First-principles data

At the PW6B95-D3(BJ)//ωB97X-D3(BJ) level, the gas-phase silylation reaction Ti(CH<sub>3</sub>)Cl<sub>3</sub> + SiH<sub>2</sub>Cl<sub>2</sub> → Ti(SiHCl<sub>2</sub>)Cl<sub>3</sub> + CH<sub>4</sub> (remark: not checked against measurements) shows an enthalpy change from reactants to products at 298 K of -7.5 kJ/mol.

At the r2SCAN-D4//ωB97X-D3(BJ) level, the gas-phase protolysis Ga(CH3)3 + CH3CH(CH3)OH → Ga(CH3CH(CH3)O)(CH3)2 + CH4 shows an enthalpy change from reactants to products at 298 K of -96.4 kJ/mol.

At the r2SCAN-D4//ωB97X-D3(BJ) level, the gas-phase ligand exchange MoHF5 + SiH4 → MoH2F4 + SiH3F (remark: not checked against measurements; a species has a lower, rearranged form) shows an enthalpy change from reactants to products at 298 K of -46.2 kJ/mol.

According to ωB97M-V//ωB97X-D3(BJ), the protolytic elimination of HBr from NbBr<sub>5</sub> + H<sub>2</sub>O<sub>2</sub> to form Nb(OOH)Br<sub>4</sub> in the gas phase (remark: this method missed its lab check on transition metals' reaction enthalpies) has an enthalpy change from reactants to products at 298 K of -32.3 kJ/mol, a ΔG<sub>r</sub> at 1 bar and 100 °C of -26.6 kJ/mol, a ΔG<sub>r</sub> at 1 bar and 200 °C of -25.5 kJ/mol, a ΔG<sub>r</sub> at 1 bar and 300 °C of -24.7 kJ/mol and a ΔG<sub>r</sub> at 1 bar and 400 °C of -24.0 kJ/mol.

According to PBE0-D3(BJ)//ωB97X-D3(BJ), the exchange reaction MoHCl<sub>4</sub>(g) + AlH<sub>3</sub>(g) → MoH<sub>2</sub>Cl<sub>3</sub>(g) + AlH<sub>2</sub>Cl(g) (remark: not checked against measurements) has an enthalpy change from reactants to products at 298 K of -111.8 kJ/mol.

At the CCSD(T)//ωB97X-D3(BJ) level, the gas-phase silylation reaction IrCl(CO)<sub>3</sub> + SiH<sub>2</sub>Cl<sub>2</sub> → Ir(SiHCl<sub>2</sub>)(CO)<sub>3</sub> + HCl (remark: not checked against measurements) shows an enthalpy change from reactants to products at 298 K of 22.2 kJ/mol.

According to PBE0-D3(BJ)//ωB97X-D3(BJ), the protolytic elimination of CH<sub>3</sub>OH from Ta(CH<sub>3</sub>O)<sub>5</sub> + HCOOH to form Ta(CH<sub>3</sub>O)<sub>4</sub>(HCOO) in the gas phase (remark: the same calculation in ωB97M-V missed its lab check on transition metals' reaction enthalpies) has an enthalpy change from reactants to products at 298 K of -43.1 kJ/mol.

At the PBE0-D3(BJ)//ωB97X-D3(BJ) level, the gas-phase oxidative addition Ir(MeCp) + SiHCl3 → IrH(SiCl3)(MeCp) (remark: the same calculation in ωB97M-V missed its lab check on transition metals' reaction enthalpies; strong spin-orbit coupling is left out; an atom bridges the metal and another atom in the product) shows an enthalpy change from reactants to products at 298 K of -366.2 kJ/mol.

According to PW6B95-D3(BJ)//ωB97X-D3(BJ), the gas-phase protolysis MnCp2 + HI → MnCpI + CpH (remark: the same calculation in ωB97M-V missed its lab check on transition metals' reaction enthalpies; a ground state's spin is unsure) has an enthalpy change from reactants to products at 298 K of -62.1 kJ/mol.

According to PBE0-D3(BJ)//ωB97X-D3(BJ), the gas-phase abstraction Hf(N(CH3)2)3Cp + CH3 → Hf(CH3NCH2)(N(CH3)2)2Cp + CH4 (remark: the same calculation in ωB97M-V missed its lab check on transition metals' reaction enthalpies) has an enthalpy change from reactants to products at 298 K of -70.4 kJ/mol.

At the CCSD(T)//ωB97X-D3(BJ) level, the gas-phase protolysis BCl3 + CH3CH2OH → BCl2OCH2CH3 + HCl shows an enthalpy change from reactants to products at 298 K of -71.5 kJ/mol.

At the PW6B95-D3(BJ)//ωB97X-D3(BJ) level, the gas-phase protolysis Sc(Me-amd)3 + CH3OH → Sc(Me-amd)2(CH3O) + HMe-amd (HMe-amd: N,N'-dimethylacetamidine, Me-amd: N,N'-dimethylacetamidinate) (remark: the same calculation in ωB97M-V missed its lab check on transition metals' reaction enthalpies) shows an enthalpy change from reactants to products at 298 K of 0.9 kJ/mol.

According to r2SCAN-D4//ωB97X-D3(BJ), the gas-phase CpH elimination CpRh(C2H4)2 + CH<sub>3</sub>SH → Rh(C<sub>2</sub>H<sub>4</sub>)<sub>2</sub>(CH<sub>3</sub>S) + HCp (remark: the same calculation in ωB97M-V missed its lab check on transition metals' reaction enthalpies) has an enthalpy change from reactants to products at 298 K of 108.0 kJ/mol.

According to ωB97M-V//ωB97X-D3(BJ), the gas-phase ligand exchange MoF5 + SiH3N(CH3)2 → Mo(N(CH3)2)F4 + SiH3F (remark: not checked against measurements) has an enthalpy change from reactants to products at 298 K of -127.5 kJ/mol, a ΔG<sub>r</sub> at 1 bar and 100 °C of -117.0 kJ/mol, a ΔG<sub>r</sub> at 1 bar and 200 °C of -114.2 kJ/mol, a ΔG<sub>r</sub> at 1 bar and 300 °C of -111.5 kJ/mol and a ΔG<sub>r</sub> at 1 bar and 400 °C of -108.8 kJ/mol.

At the PW6B95-D3(BJ)//ωB97X-D3(BJ) level, the exchange reaction MoOCl<sub>3</sub>(g) + Al(C<sub>2</sub>H<sub>5</sub>)<sub>3</sub>(g) → MoO(C<sub>2</sub>H<sub>5</sub>)Cl<sub>2</sub>(g) + Al(C<sub>2</sub>H<sub>5</sub>)<sub>2</sub>Cl(g) (remark: not checked against measurements) shows an enthalpy change from reactants to products at 298 K of -96.4 kJ/mol.

At the PBE0-D3(BJ)//ωB97X-D3(BJ) level, the gas-phase abstraction Cu(P(CH3)3)Cp + O → Cu(P(CH2)(CH3)2)Cp + OH (remark: the same calculation in ωB97M-V missed its lab check on transition metals' reaction enthalpies) shows an enthalpy change from reactants to products at 298 K of -18.1 kJ/mol.